According to r²SCAN, Y2NiGe6 [Amm2, #38] has a ratio of the second-largest to the largest principal plasma energy of 0.90, a planar-surface α_s of 40 %, a T_vis (daylight, 10 nm thick film) of 22 %, a LSPR quality factor −ε′/ε″ (λ = 633 nm) of 0.03, a power reflection coefficient at 633 nm of 59 % and a polarised reflectance contrast ΔR at 633 nm of 17 points. According to r²SCAN, Fe4Al [I4/m] has an atomic volume of 12.2 Å³/atom. According to r²SCAN, the (001) surface of Ba4BiS2 [Cmcm] has a surface formation energy of 0.48 J/m2. At the HSEsol level, ordered CdTe0.25S0.75 [Pmn2_1, #31] shows a computed direct gap E_g^dir of 1.84 eV, a computed E_g^SOC of 1.74 eV, a crystallographic density D_x of 5.23 g/cm3 and a formation energy with respect to competing phases of 18 meV/atom. At the r²SCAN level, the (031) facet of ZrFeCo [Imma, #74] shows a surface formation energy of 2.41 J/m2. According to r²SCAN+rVV10, the (11-20) facet of SrPd5 [P6/mmm, #191] has an E_vac − E_F of 4.11 eV. According to r²SCAN, Sc6Se5 [C2/m, #12] has an e-ph-limited resistivity at 300 K, minimised over current direction of 108.43 μΩ cm. According to r²SCAN, Hf9Mo4Fe [P63/mmc] has a bulk resistivity times mean free path, ρ_0λ of 23.3 10⁻¹⁶ Ω m², a ρλ figure of merit along the optimum axis of 15.5 10⁻¹⁶ Ω m², a ρλ along the worst axis of 31.0 10⁻¹⁶ Ω m² and a majority-minus-minority spin polarisation of the current of -2 %. According to Boltzmann equation in the hybrid HSE06, CaZrSi2O7 [C2] has an off-diagonal fraction κ_OD/κ_L at 300 K from phonon Boltzmann transport at the HSE06 level of 13.25 %, a κ_ph anisotropy ratio (max/min, 300 K, HSE06-BTE) of 1.57, a lattice contribution to the thermal conductivity at 300 K, minimized over direction (Boltzmann equation, HSE06 hybrid functional) of 2.65 W/m·K, a mean phonon Γ/ω (HSE06, 300 K) of 3.6 % and a HSE06-BTE ⟨κ_l⟩ at 300 K of 3.35 W/m·K. At the r²SCAN level, Ba2Sr2CaTi5O15 [Pm, #6] shows a κ_L along a at 300 K (BTE, r2SCAN) of 2.92 W/m·K, a b-axis κ_l at T = 300 K obtained by solving the BTE with the r²SCAN functional of 4.00 W/m·K, a lattice thermal conductivity κ_L in the c direction at 300 K from the phonon BTE with the r2SCAN functional of 2.15 W/m·K, a phonon mean free path at which the normalized cumulative κ_L reaches 0.5 (BTE with r2SCAN, T = 300 K) of 1.5 nm, an average LTC at 300 K excluding isotope scattering, from r2SCAN Boltzmann transport calculations of 3.04 W/m·K and a 4-phonon to total scattering rate ratio for heat-carrying modes (phonon BTE, r2SCAN, 300 K) of 14.6 %. At the r²SCAN level, alpha-TiO [C2/m, #12] shows a bulk elastic modulus of 207 GPa. At the HSE06 level, Ca2ZnN2 [I4/mmm, #139] (temperature: 300) shows a c-axis lattice thermal conductivity at 300 K from the Boltzmann transport equation with HSE06 of 13.84 W/m·K. At the r²SCAN level, BaZnOTe [P3m1, #156] shows an atomic volume of 25.7 Å³/atom. According to r²SCAN, MgSeO3 [Pnma] has an atomic volume of 11.4 Å³/atom. At the r²SCAN+rVV10 level, BaSrMgAs2 [Cmc2_1, #36] shows a net magnetization of 0.00 μB per atom. According to r²SCAN, Cd2SiS4 [I-4, #82] (temperature: 300) has a lattice thermal conductivity κ_L in the c direction at 300 K from the phonon BTE with the r2SCAN functional of 3.67 W/m·K. According to HSE06+D3, RhSbS [P2_13, #198] has a computed direct gap E_g^dir of 1.87 eV, a crystallographic density D_x of 8.10 g/cm3 and a formation energy with respect to competing phases of -158 meV/atom. When RhSbS (P213) is measured, the density is 7.79 g/cm³ (pyrite type, 298 K, ordered, X-ray density). At the r²SCAN level, Cs2ZnI4 [Pnma, #62] shows an atomic volume of 47.9 Å³/atom. According to PBEsol+DMFT at 600 K with no U on the anions, paramagnetic, at long wavelengths, HgFe2(AsO4)2(OH)2 [P2_1/c, #14] has a long-wavelength refractive index from DMFT of 1.969. According to r²SCAN, orthorhombic Ba2SiO4 [Pnma, #62] has a max. principal κ_L (300 K, BTE, r2SCAN) of 1.26 W/m·K. At the HSEsol level, Cu2MgSiTe4 [I-42m, #121] (remark: without LO-TO splitting) shows a highest optical phonon frequency at Γ of 377 cm-1. According to r²SCAN, the (11-1) facet of Ba2GeP2 [P2_1/c, #14] has a surface formation energy of 0.50 J/m2. At the r²SCAN+rVV10 level, Sc4O [I4_1/amd, #141] shows a net magnetization of 0.00 μB per atom. At the HSE06 level, SrO2 [Pnma, #62] shows a computed electronic band gap of 4.58 eV.